Computed values

the Σ67 (337)[1-10] symmetric tilt grain boundary in rock-salt ZrN was studied in DFT (r2SCAN) (remark: a lower structure may exist; may depend on the cell's size), where its r_void,max (void center to nearest nucleus) equals 2.17 angstrom.

Within PBEsol on HSE06 geometries, a Si dangling bond (backed by two Si and one O) (charge +1; 1.0 Å into the Si from the Si/SiO2 interface at the channel's lower face; nearest its centre are Si at 0.0 Å, O at 1.6 Å and Si at 2.3 Å) in a stack of HfO2-on-SiO2 dielectric stack on the (001) surface of silicon (remark: atoms' shifts narrowly missed their lab check; one small model of the interface) is found to have a defect-induced initial-state Si 2p binding-energy shift for one atom 4.2 Å from the defect center (lower-valued of 2 site types at that distance) of 0.26 eV, an initial-state Si 2p core-level shift (CLS) in binding energy due to the defect for a single atom at 4.2 Å from its centre (higher in value of 2 inequivalent sites there) of 0.34 eV and a defect-induced initial-state O 1s core-level shift for one atom 4.5 Å from the defect center of 0.25 eV.

Within DFT (r2SCAN), an In atom (bonded to 6 O; 3.96 Å from the defect) at interstitial H (charge -1; as a hydroxyl; nearest metals In at 2.5 Å, Zn at 2.6 Å, In at 2.7 Å, In at 2.7 Å and In at 3.0 Å) in amorphous indium gallium zinc oxide with an atomic ratio of In:Ga:Zn = 4:1:1 (remark: not checked against measurements; a learned potential made the glass; it may ionize in a larger cell; metals trap two of the electrons, and in HSE06 such forms are almost never as stable as charge +1; without the cell's charged background, about 0.2 eV higher per unit of positive charge; with the core hole its sign may differ) is found to have an initial-state ΔBE(In 1s) vs. the In mean in the defect-free film of -0.76 eV and an In 1s BE shift (initial state only, same atom, defective minus pristine) of -0.10 eV.

Within r2SCAN ΔSCF, a Zr atom (bonded to 7 O at 1.99 to 2.79 Å; bonded to the added O; 3.6 Å into the amorphous ZrO2 from the electrode's outer plane) at interstitial O (1.7 Å into the amorphous ZrO2 from the electrode's outer plane) in a stack of sandwich of non-crystalline ZrO2 between TiN(001) slabs (oxygen content raised by 5.2 atoms per nm²) (remark: atoms' shifts narrowly missed their lab check; one small model of the interface; includes a wider rearrangement of the stack; atoms move off their sites; without the defect, a final state screened by an electron from the metal, up to 1 eV under the poorly screened one) is found to have an EB(Zr 3d, with defect) − EB(Zr 3d, same atom without defect) of -0.26 eV.

Within scalar-relativistic Hartree-Fock, a two-atom system of uncharged S and Sc in free space (zero of energy at infinitely separated atoms, lowest electronic state obtained) (remark: not checked against measurements) is found to have a pair interaction energy at an interatomic distance of 0.45 Å of 1023.3 eV, a pair interaction energy at an interatomic distance of 0.5 Å of 770.6 eV, a pair interaction energy at an interatomic distance of 0.6 Å of 469.0 eV, a pair interaction energy at an interatomic distance of 0.7 Å of 304.8 eV, a pair interaction energy at an interatomic distance of 0.8 Å of 198.6 eV and a pair interaction energy at an interatomic distance of 0.9 Å of 126.2 eV.

Within hybrid DFT (HSE06), a zinc dopant on a silicon site in sinoite (Si2N2O) (net magnetization 1 μB (q = -1), 0 μB (q = -2)) (remark: the carrier changes its orbital on the way; such barriers missed their lab check, and real ones can be far lower) is found to have a hole capture barrier from Marcus theory (initial charge state -2) of 0.30 eV.

Within r2SCAN+rVV10, a single Mo adatom on the Mo_0.75Pt_0.25 surface alloy on Mo(110) (alloyed in the top layer only) (remark: the added element's arrangement is assumed) is found to have an energy change on exchange with a surface atom of -1.125 eV.

Ta in place of one Al atom in the top plane of the Al(111) surface was studied in rev-vdW-DF2 (remark: this method missed its lab check on pure metals), where its Ta-for-Al substitution energy vs. solid tantalum and aluminum equals 0.08 eV and its E_segr from a like site at 4.7 Å depth to this site (negative if exothermic) equals 0.91 eV.

Within harmonic transition-state theory on RPBE//rev-vdW-DF2, the reaction Al(N(CH3)2)(acac)* → Al(acac)* + N(CH3)2* on Al/Ni-terminated NiAl(110) (acac: acetylacetonate) is found to have a log₁₀ of the forward rate constant kf (s⁻¹) at 200 °C of 4.2, a log₁₀ of the forward rate constant kf (s⁻¹) at 300 °C of 5.9, a log₁₀ of the forward rate constant kf (s⁻¹) at 400 °C of 7.0 and a log10(k_rev/s⁻¹) at 300 °C, per site at unit coverages of 12.6.

Within DD-PBE0 on HSE06 geometries, Ca on In's site in bixbyite In2O3 [Ia-3] (charge +1, spin 1, on the In site with 6 O at a mean 2.18 Å, about Ci symmetry, nucleus: O with 4 In at 2.14 to 2.32 Å, 2.68 Å from the atom with the most spin, mean of 2 alike) (remark: a lower, rearranged state exists) is found to have an isotropic ¹⁷O hyperfine constant A_iso of -7.48 MHz, an axial component of the ¹⁷O hyperfine tensor, (A∥ − A_iso)/2 of -10.7 MHz, a ¹⁷O quadrupole coupling constant of -1.89 MHz and a N↑ − N↓ in the atom's Voronoi cell of 0.123 electrons.

Within r2SCAN+rVV10, one CH4 molecule in low-density amorphous SiO2 (single-cell bottleneck in a ring containing 9 silicon and 9 oxygen atoms, center-to-nearest-atom distance 2.6 Å in the pristine glass, closest approach 2.38 Å between H and O) (remark: not checked against measurements; the glass is a bond-switching model) is found to have a permeation barrier (highest point on the lowest-barrier path through the glass, relative to the free gas) of 0.19 eV, a migration barrier from the lowest-energy site to the highest saddle point on the most favorable path through the glass of 0.49 eV and a ZPVE contribution to the permeation energy barrier of 0.07 eV.

Within optB88-vdW//r2SCAN+rVV10, the reaction Mo(C6H6)2 → Mo(C6H6)* + C6H6 on amorphous WO3 with 4.1 OH per nm² (a model of tungsten's native oxide) (1.46 nm² cell) (remark: not checked against measurements; a structure isn't fully relaxed; may be too low, as electrons probably enter the slab's coarsely sampled conduction band; one patch of a glass that a learned potential made) is found to have an energy of the separated products relative to the separated reactants of -0.58 eV.

Within r2SCAN+rVV10, the reaction [C2H3O2]* + AlMe2(OiPr) → Me* + [C2H3O2]AlMe(OiPr)* (AlMe2(OiPr) = isopropoxodimethylaluminium) at a full inhibitor layer of acetic acid (bound by AcOH → C2H3O2* + ½ H2; 7.4 per nm²) on clean (110) facet of W (slab cell with a surface area of 1.48 nm²) (remark: not checked against measurements) is found to have a reaction energy from the separated reactants to the adsorbed products of 0.24 eV.

Within TASK, oxygen vacancy with incorporated nitrogen near the interface between amorphous SiO2 and the amorphous InGaZnO4 beneath it (d_int = 2.2 Å (in a-InGaZnO4, from interface #1)) (remark: one site in one model; a metastable level in HSE06; includes a wider rearrangement of the stack; the same calculation in HSE06 missed its lab check) is found to have a thermodynamic charge-state transition energy (+2/+1) measured from the valence band top of amorphous InGaZnO4 of 1.44 eV.

a two-atom system of uncharged Ar and Tc in free space (most stable electronic state found) was studied in scalar-relativistic r2SCAN, where its energy spacing of the two most stable electronic configurations identified at an interatomic distance of 0.9 Å equals 0.95 eV, its energy spacing of the two most stable electronic configurations identified at an interatomic distance of 1 Å equals 0.27 eV, its energy spacing of the two most stable electronic configurations identified at an interatomic distance of 1.1 Å equals 0.81 eV, its energy spacing of the two most stable electronic configurations identified at an interatomic distance of 1.2 Å equals 0.07 eV, its energy spacing of the two most stable electronic configurations identified at an interatomic distance of 1.3 Å equals 0.52 eV and its energy spacing of the two most stable electronic configurations identified at an interatomic distance of 1.4 Å equals 0.59 eV.

A Hf atom (bonded to 4 Br, and to O and 2 Ru of the surface) of intact adsorbed HfBr4 on Ru(0001), with a quarter layer of O in hcp hollows (2×2) (coverage 0.99 per nm²) was studied in r2SCAN ΔSCF on r2SCAN+rVV10 geometries (remark: its lab check passed, but had no case like this; partly dissociated, with a bond stretched by over 18%; its calibration, in a metal, may not carry over; a bond of the surface opens; less sure for a transition metal in a compound), where its BE(Hf 4f7/2) relative to the Fermi edge with single-line experimental calibration equals 15.81 eV.